{"compound": "Cd5SeS4", "space_group": "I-4", "method": "DFT (r2SCAN)", "density [g/cm³]": 4.91, "ΔE vs. competing phases [meV atom⁻¹]": 4, "cohesive energy per atom [eV per atom]": 2.77}
{"compound": "P21/c SrNb2O6(010) on Cc Cu2SiSe3(010)", "method": "r2SCAN+rVV10", "separation work [J/m²]": 0.688, "minimum distance across the interface d_min [Å]": 1.67, "interfacial dipole [eV]": -0.973}
{"compound": "Im-3m Li(110) on P63mc MoN(10-10), fit 2", "method": "r2SCAN+rVV10", "separation work [J/m²]": 2.18, "minimum distance across the interface d_min [Å]": 1.92, "Φ(Li) − Φ(MoN) [eV]": -1.25}
{"compound": "Cu (111) on top of AlF3 (11−20) (rhombohedral trifluoride type)", "method": "r2SCAN+rVV10", "interface spacing [Å]": 2.40}
{"compound": "wurtzite-stannite Cu2CdSiS4 (010) covered by rhombohedral CdCN2 (11-20)", "method": "r2SCAN+rVV10", "separation work [J/m²]": 0.535, "minimum distance across the interface d_min [Å]": 2.04, "interfacial dipole [eV]": -0.754}
{"compound": "orthorhombic BaPd (111) covered by Cu3Au-type HfIr3 (100)", "method": "r2SCAN+rVV10", "separation work [J/m²]": 2.63, "minimum distance across the interface d_min [Å]": 2.63, "Φ(HfIr3) − Φ(BaPd) [eV]": 2.50}
{"compound": "cubic AgBr (100) covered by spinel ZnRh2O4 (100)", "method": "r2SCAN+rVV10 with HSE06 band edges", "valence band offset E_v(ZnRh2O4) − E_v(AgBr) [eV]": -0.949, "conduction band offset E_c(ZnRh2O4) − E_c(AgBr) [eV]": 0.0406}
{"compound": "cubic Ge (100) covered by tetragonal SrHCl (101), coincidence cell 2", "method": "r2SCAN+rVV10", "separation work [J/m²]": 0.703, "minimum distance across the interface d_min [Å]": 1.64, "interfacial dipole [eV]": -1.21}